At the HSE level, lead on the platinum site (site 2 of 2) in Al9Cu4Pt2 (R3) (1 out of 4) shows a density of states within about 0.4 eV of the Fermi level of 0.233 states/eV per atom. At the HSE level, BaCuGa2 (Cmcm) shows a theoretical band gap of 0.00 eV. At the r²SCAN level, Mo substituting for Ge (next to 3 Co and 6 Ti) in TiCoGe (P31m) (1 in 9) (remark: doubtful: the reference from which the result counts may be unsound) shows a change in volume per atom of 0.506 %. According to WC, NaCl-type BrK(001) surface (16.4 Å thick film) has a surface energy of 0.10 J/m2. At the HSE level, Pb2Sn2SeS2Te (Amm2) (remark: doubtful: it includes the strain energy of another functional's geometry) shows an energy of mixing from Pb2Sn2S3Te and Pb2Sn2Se3Te in the Amm2 structure of 4.189 meV/atom. At the HSEsol level, CaCu2La2O6(101) surface (I4/mmm) (7.4 Å thick film) shows a work function of 4.64 eV. At the r²SCAN level, iron on the niobium site in NbTe4 (C2/c) (1 out of 6) (remark: doubtful: the moment doesn't fit the electron count, so bands are partly filled on this k-mesh) shows a net spin moment of the cell of 3.856 μB and a largest spin moment on one atom of 3.283 μB. At the AM05 level, LaNiSi2(11-20) surface (R-3m) (3.9 Å thick film) shows a density of states within about 0.2 eV of the Fermi level of 0.887 states/eV per atom.